Simulation summary

When Ba2LuPaO6 [Fm-3m] is calculated with HSE06, the theoretical band-gap energy is 5.40 eV.
We ran r2SCAN on ScTiCu4ZnAl [P4/mmm] and found that its average QTAIM atomic volume of Sc is 10.4 Å³, its average QTAIM atomic volume of Ti is 10.1 Å³, its average QTAIM atomic volume of Cu is 16.6 Å³, its average QTAIM atomic volume of Zn is 15.0 Å³ and its average QTAIM atomic volume of Al is 8.7 Å³.
When AlZn6AgBa2 [C2/m] is calculated with r2SCAN, the volume is 23.1 Å³/atom.
When FeTiB3 [Cmcm] is calculated with r2SCAN, the ωp is 2.35 eV, the r.m.s. Fermi speed is 2.62 ×10⁵ m/s, the ρλ is 25.2 ×10⁻¹⁶ Ω m², the minimum plasma energy ħω_p is 1.98 eV, the ωp,max is 2.54 eV and the ρλ product along the best axis is 21.2 ×10⁻¹⁶ Ω m².
When NiW2B2 [P4/mbm] is calculated with r2SCAN, the principal EFG component Vzz at the W site is -9.13 ×10²¹ V/m², the (Vxx − Vyy)/Vzz at the W site is 0.18, the principal EFG component Vzz at the Ni site is -2.21 ×10²¹ V/m², the (Vxx − Vyy)/Vzz at the Ni site is 0.00, the Ni NQCC (absolute value) is 8.66 MHz and the maximum nickel nuclear quadrupole resonance (NQR) frequency is 4.33 MHz.
We ran HSE06 on NiMgSrF6 [P-31c] and found that its max. abs. magnetic moment per Ni atom (within atomic spheres) is 1.76 μ_B.
When MoLiSb2O8 [Cmmm] is calculated with HSE06, the theoretical band-gap energy is 1.06 eV.
We ran r2SCAN on OsScSrO6 [P312] and found that its Sc NQCC (absolute value) is 10.7 MHz, its maximum scandium nuclear quadrupole resonance (NQR) frequency is 2.08 MHz, its principal EFG component Vzz at the O site is -5.39 ×10²¹ V/m², its (Vxx − Vyy)/Vzz at the O site is 0.56, its O NQCC (absolute value) is 3.34 MHz and its maximum oxygen nuclear quadrupole resonance (NQR) frequency is 0.950 MHz.